Formula	Space group	Theory	Result
BaLa2Se4	I-42d	HSE06	theoretical minimum vertical gap between the valence and conduction bands 2.61 eV; ρ 6.09 g cm⁻³; energy above the convex hull of competing phases 12 meV per atom
La3SbN2	Pmmn	HSE06	theoretical minimum vertical gap between the valence and conduction bands 0.18 eV; theoretical Eg^SOC 0.20 eV
B₂Mg₂O₅	P2₁/c, no. 14	HSE06	theoretical minimum vertical gap between the valence and conduction bands 7.24 eV
SeSi	Pnma, no. 62	HSE06	theoretical minimum vertical gap between the valence and conduction bands 0.74 eV
Zn₄MnS₅ (zinc manganese sulfide)	P3m1, no. 156	HSE06	theoretical minimum vertical gap between the valence and conduction bands 3.08 eV
Ag₂HgSiTe₄	I-42m, no. 121	HSE06	theoretical minimum vertical gap between the valence and conduction bands 0.64 eV; theoretical Eg^SOC 0.40 eV
AgZn₂InSe₄ (silver zinc indium selenide)	I-42m, no. 121	HSE06	theoretical minimum vertical gap between the valence and conduction bands 1.53 eV
Li₄Ni₃Sn₅O₁₆ (lithium nickel tin oxide)	P1, no. 1	r2SCAN+U	theoretical minimum vertical gap between the valence and conduction bands 0.60 eV; theoretical Eg^SOC 0.42 eV